DFT results

[HSE06 on r2SCAN geometries] SiC (silicon carbide) (F4̄3m, #216), N interstitial at the Si-core Lomer dislocation, Burgers vector 1/2⟨110⟩, line along ⟨110⟩, glide plane (001), core structure: 5/7 ring, one defect per 12.3 Å of line (remark: the same calculation in r2SCAN missed its lab check in Si; may be much too strong, as the cell's other dislocations add to the shear; the crystal between the cell's cores is strongly sheared): binding energy to the dislocation (positive = attractive) at a Fermi level 0.34 eV above the VBM = 4.36 eV, binding energy to the dislocation (positive = attractive) at a Fermi level 2.18 eV above the VBM = 4.34 eV